DFT results

hydroxylated monoclinic HfO2(001), with 7.6 bridging OH per nm², surface Hf atom (bonded to 6 O; 1.5 Å below the adsorbate-free surface's top heavy atom) beside the adsorbed product of the step O-H* + (O)2Hf(NEtMe)2* → (O)3Hf(NEtMe)* + HNEtMe (earlier: Hf(NEtMe)4 binds at O-H and loses NEtMe as HNEtMe, then the grafted group loses NEtMe as HNEtMe to another O-H), coverage 0.95 per nm² / r²SCAN ΔSCF on r²SCAN+rVV10 geometries (remark: its lab check passed, but had no case like this; the product may have lower forms; less sure for a transition metal in a compound) / Hf 4f7/2 core-level shift with respect to the substrate line: -0.45 eV / initial-state contribution to the Hf 4f7/2 core-level shift relative to the substrate peak: -0.66 eV / final-state component of the Hf 4f7/2 CLS (referenced to the substrate line): 0.21 eV